DFT results

formula & space group & functional & result \\
\hline
In$_3$Rh$_2$Zr$_3$ & P$\bar{6}$2m & r2SCAN & states at the Fermi level per eV per atom of its element (Zr 4d) 0.48; states at the Fermi level per eV per atom of its element (Rh 4d) 0.27; states at the Fermi level per eV per atom of its element (In 5s) 0.019; states at the Fermi level per eV per atom of its element (In 5p) 0.21 \\
Sn$_3$InAg$_4$Ca$_2$ & P$\bar{4}$m2 & r2SCAN & states at the Fermi level per eV per atom of its element (Ca 3d) 0.36; states at the Fermi level per eV per atom of its element (Ag 4d) 0.082; states at the Fermi level per eV per atom of its element (In 5s) 0.091; states at the Fermi level per eV per atom of its element (In 5p) 0.43; states at the Fermi level per eV per atom of its element (Sn 5s) 0.040; states at the Fermi level per eV per atom of its element (Sn 5p) 0.71 \\
Pt$_2$GeSi$_2$ & P2$_1$/m & r2SCAN & states at the Fermi level per eV per atom of its element (Pt 5d) 0.17; states at the Fermi level per eV per atom of its element (Ge 4s) 0.051; states at the Fermi level per eV per atom of its element (Ge 4p) 0.32; states at the Fermi level per eV per atom of its element (Si 3p) 0.32 \\
ZnCrY$_2$As$_2$O$_2$ & P$\bar{4}$m2 & r2SCAN & states at the Fermi level per eV per atom of its element (Y 4d) 0.038; states at the Fermi level per eV per atom of its element (Cr 3d) 0.62; states at the Fermi level per eV per atom of its element (Zn 3d) 0.008; states at the Fermi level per eV per atom of its element (As 4s) 0.010; states at the Fermi level per eV per atom of its element (As 4p) 0.27; states at the Fermi level per eV per atom of its element (O 2p) 0.014 \\